Computed values

Q: What does GFN1-xTB (tight binding) give for NbS4Ti [Cmmm, orthorhombic] (remark: without LO-TO splitting)?
A: The highest-frequency Γ mode without LO–TO splitting is 359 cm⁻¹.